Crystal, Case, Method, Remark, Result
polar o-phase (Pca21) HfO₂ (010) film with 2 layers of metal ions and vacuum on both sides, "polar direction c, at the film's own equilibrium in-plane lattice, areas of the bulk-truncated cell, no surface passivation", HSE06 on r2SCAN+rVV10 geometries, "not checked against measurements; the film left that phase as it relaxed, and what it became depends on the search; the k-mesh can miss a band edge", ionisation energy (mean of both faces) 9.54 eV; EA (average of both surfaces) 2.75 eV; calculated VBM–CBM gap (counting any surface states) 6.79 eV
freestanding (111)-oriented nonpolar Pbcn Hf₀.₅Zr₀.₅O₂ thin film with a thickness of 2 cation layers, "indexed with a = 4.9 Å, b = 5.7 Å, c = 5.2 Å, alternating Hf/Zr layers, no adsorbates", r2SCAN+rVV10, not checked against measurements; it may have no barrier to the lower form; only metastable; the k-mesh can miss a band edge, ionization energy (IE) on the side with the higher vacuum energy 7.14 eV; ionization potential (IP) at the face with the lower vacuum level 6.93 eV; electron affinity (EA) at the higher-vacuum-level face 2.84 eV; electron affinity Eea of the termination with the lower vacuum energy 2.63 eV
vacuum-separated Hf₀.₅Zr₀.₅O₂ (101) slab containing 6 cation planes and constructed from the tetragonal structure (space group P42/nmc), "indexed on a 3.6 × 3.6 × 5.2 Å cell, Hf and Zr in alternate planes, with 2 H2O taken up on each face, doped with 2 Gd for Hf and 1 O vacancy per 45 Å² cell, dopants in the middle layers", r2SCAN+rVV10, not checked against measurements; sensitive to the arrangement of H; the k-mesh can miss a band edge; 4f levels left out, IE on the side of the slab with the higher vacuum level before doping 6.89 eV; IE at the face with the lower vacuum level in the undoped film 6.32 eV; electron affinity at the face with the higher pre-doping vacuum level 2.73 eV; EA on the side with the lower vacuum level before dopant incorporation 2.16 eV; calculated VBM–CBM gap (counting any surface states) 4.16 eV
a free-standing (111) film of 6 cation layers cut from monoclinic (P21/c) Hf0.5Zr0.5O2, "Hf and Zr in alternate planes, bare, doped with 1 Sr for Hf and 1 O vacancy per 49 Å² cell, dopants in the middle layers", r2SCAN+rVV10, not checked against measurements; the k-mesh can miss a band edge, ionization energy (IE) on the side with the higher vacuum energy 7.16 eV; ionization potential (IP) at the face with the lower vacuum level 6.80 eV; electron affinity (EA) at the higher-vacuum-level face 3.24 eV; electron affinity Eea of the termination with the lower vacuum energy 2.87 eV; calculated VBM–CBM gap (counting any surface states) 3.92 eV
polar o-phase (Pca21) HfO₂ (111) film with 6 layers of metal ions and vacuum on both sides, "polar axis along c, 1×2 supercell (90 Å²) with 2 OH⁻ adsorbed on the positive surface and 2 H⁺ on the negative surface, 2 Al substituting for Hf and 1 oxygen vacancy, dopants in the outermost cation layer of the positive polar surface", r2SCAN+rVV10, not checked against measurements; includes a lasting rearrangement of the host; sensitive to the arrangement of H; the k-mesh can miss a band edge, ionization potential (IP) on the positive-polarization side 6.77 eV; IP (P⁻ surface) 6.20 eV; Eea (positively polarised face) 2.26 eV; P− surface electron affinity 1.69 eV; calculated VBM–CBM gap (counting any surface states) 4.51 eV
polar o-phase (Pca21) ZrO₂ (011) film with 8 layers of metal ions and vacuum on both sides, "bulk P along [001], NH-substituted surfaces (1 O replaced per 38 Å² on each)", r2SCAN+rVV10, not checked against measurements; it may have no barrier to the lower form; sensitive to the arrangement of H; only metastable; the k-mesh can miss a band edge, ionization potential (IP) on the positive-polarization side 5.13 eV; IP (P⁻ surface) 6.20 eV; Eea (positively polarised face) 2.02 eV; P− surface electron affinity 3.09 eV; calculated VBM–CBM gap (counting any surface states) 3.12 eV